Within HSE06, Cd<sub>2</sub>BO<sub>3</sub>F (R-3c) is found to have a volume per atom of 20.7 Å3/atom. Within PET-OMat-S (machine-learned potential), MoHf<sub>2</sub>Ge<sub>2</sub> (P4/mbm) is found to have a volume per atom of 17.6 Å3/atom. Within PBEsol, Co<sub>3</sub>Ru<sub>4</sub>Mo (Cmm2) (P = 3 GPa) is found to have a volume per atom of 12.3 Å3/atom. V<sub>2</sub>Nb<sub>2</sub>Ti<sub>3</sub>N<sub>7</sub> (R3m) was studied in SevenNet-l3i5 (machine-learned potential), where its volume per atom equals 9.8 Å3/atom. InSc<sub>2</sub>S (R-3m) was studied in r²SCAN, where its volume per atom equals 20.9 Å3/atom. CrNb<sub>7</sub> (I4/mmm) was studied in HSE06, where its volume per atom equals 17.0 Å3/atom. HgLi2AcBi2 (P-3m1) was studied in PBEsol, where its volume per atom equals 26.1 Å3/atom. PbSn2HgS4 (P2/m) was studied in PBEsol, where its volume per atom equals 23.3 Å3/atom. Ag<sub>3</sub>Pd (P6<sub>3</sub>/mmc) was studied in r²SCAN, where its volume per atom equals 16.7 Å3/atom. Within MS-B86bl, InPd<sub>6</sub>Mn (P4/mmm) is found to have a volume per atom of 15.2 Å3/atom. ZnFeHf<sub>4</sub> (P4/mmm) was studied in MACE-MPA-0 (machine-learned potential), where its volume per atom equals 18.5 Å3/atom. MoMgF<sub>6</sub> (P-31c) (-1.6% biaxial strain parallel to (0001)) was studied in CHGNet 0.3.0 (machine-learned potential), where its volume per atom equals 13.6 Å3/atom.